At the vdW-DF-cx level, Pd₂PtTe₄ (R3̄m) shows a mean atomic volume of 23.1 A^3/atom.
According to the Wannier-Mott model (on r2SCAN's masses and permittivity), KH (Fm-3m) has an Eb (Wannier-Mott) of 0.705 eV and a Wannier-Mott exciton radius of 3.9 Å.